First-principles data

formula, symmetry, case, functional, remark, result, lab value
Bi₂Sn₃Se₆, C2/m, nonmagnetic calculation, optB86b-vdW, -, density 6.66 g/cm³; states at Fermi level 0.009 per eV per atom, "Bi2Sn3Se6 (cubic, Fm-3m): density = 6.5578 g/cm³ (calculated from X-ray cell)"
Fe7Ga3, C2/m, -, DFT-r2SCAN, -, largest atomic moment 2.72 μB; magnetisation 1.67 T; size of the spin polarisation at Fermi level 20 %; lead of parallel spins over the best other order 46 meV per magnetic atom, -
Ba2MnF6, P-3m1, -, r2SCAN+U, -, density 5.43 g/cm³; energy above competing phases 12 meV/atom, -
LaScGe, I4/mmm, nonmagnetic calculation, DFT-r2SCAN, -, volume 26 Å³ per atom, -
Dy4NiHg, F-43m, -, PBEsol+DMFT at 600 K with a fixed double counting, 4f levels left out, "magnetic ions' share of the states at the poorer edge of the gap by DMFT, taken as 0 if there is no gap or a wide band sets it 0.00 %", -
hexagonal CoO, -, -, r2SCAN+U+rVV10, -, density 5.26 g/cm³; energy above competing phases 26 meV/atom, "CoO (Fm-3m): density = 6.44 g/cm³ (single crystal, 298 K)"
KNa₄Cl₅, R3̄m, -, r2SCAN+rVV10, -, density 2.23 g/cm³; energy above competing phases 12 meV/atom; cohesive energy 3.36 eV/atom, -
Tb₂NiB₁₀, Pbam, -, DFT-r2SCAN, -, density 6.34 g/cm³; energy above competing phases -30 meV/atom; states at Fermi level 0.15 per eV per atom, -
(112̄0)-oriented BaSrCa₂Si₂O₈ surface, P3̄, -, DFT-r2SCAN, -, surface energy 0.9 J/m², -
Ba3LaH8, Pm-3m, -, DFT-r2SCAN, -, magnetic moment 0.0 μB per atom, -
SmFe₂H₆, R3m, -, DFT-r2SCAN, -, volume 8 Å³ per atom, -
AuAsS, P2₁/c, -, vdW-DF3-opt2, -, volume 23 Å³ per atom, -